## NaLuMg6S8 in P-3m1, No. 164
hybrid DFT (HSE06) results
heat of formation: -1.66 eV per atom

## LiVO3 in R3c
HSEsol results
heat of formation: -2.42 eV per atom

## ordered Cd0.25Zn0.75In in I4/mmm, No. 139
r²SCAN+rVV10 results
heat of formation: 0.13 eV per atom

## KSn2N2 in R-3m
r²SCAN+rVV10 results
heat of formation: -0.08 eV per atom

## CaCrP2O7 in P21/c
r²SCAN+U results
heat of formation: -2.72 eV per atom

## CuZnTiO4 in Imma, No. 74
DFT (r2SCAN) results
heat of formation: -2.08 eV per atom

## HgTaO3 in P41212, No. 92
DFT (r2SCAN) results
heat of formation: -2.29 eV per atom

## CrNiAl2 in P4/mmm, No. 123
DFT (r2SCAN) results
heat of formation: -0.42 eV per atom

## CuAu3Ga2Al2Te8 in P-4
hybrid DFT (HSE06) results
heat of formation: -0.39 eV per atom

## Na2PdH4 in P42/mnm
DFT (r2SCAN) results
heat of formation: -0.31 eV per atom

## BeTa2O4 in P63/mmc, No. 194
hybrid DFT (HSE06) results
heat of formation: -2.43 eV per atom

## Be5Te4S in Cc
r²SCAN+rVV10 results
heat of formation: -0.57 eV per atom